- Ba2MgSb2 in #36: PBEsol (remark: doubtful) direction-averaged optical dielectric constant 10.47, lattice thermal conductivity at 300 K, averaged over x, y and z 1.589 W m⁻¹ K⁻¹, average κL at 300 K (isotopically pure) 1.598 W m⁻¹ K⁻¹, static refractive index n(0) averaged over directions 3.236
- LaSc4P4As in #44: PBEsol DOS within ~0.4 eV of EF 0.172 states/eV per atom, G_VRH 53.96 GPa, E_Hill 135.5 GPa, maximum zone-centre phonon frequency ω_max of the modelled cell 359.7 1/cm, ΔE_mix vs. Immm La5P4As and Immm Sc5P4As 76.37 meV/atom, Voigt-Reuss-Hill Poisson ratio ν_VRH 0.256
- AgCuAsO4 in #82, [100], [001] shear strain component = +1.5%: HISS (remark: doubtful: it relaxed to a cell whose proportions differ from the given one's by over 8%) calculated band-gap energy 3.87 eV
- IrCuSn4 in #123: SCAN calculated band-gap energy 0.00 eV
- NiCoO2 in #166: optB88-vdW DOS within ~0.2 eV of EF 0.412 states/eV per atom, average electron speed at the Fermi level 2.365 10⁵ m/s
- InAl5As6 in #21: PET-OMat-S+D3(BJ) (machine-learned potential) bulk modulus K 70 GPa
- Sc2CuGa in #123: SG4 lowest optical phonon frequency at Γ (imaginary shown as negative) 25.40 1/cm
- LaCuNiP2 in #119: PBEsol bulk modulus K 111 GPa